1. CsGaAs (space group P-6m2): DFT (r2SCAN) net spin moment 0.23 μ_B/atom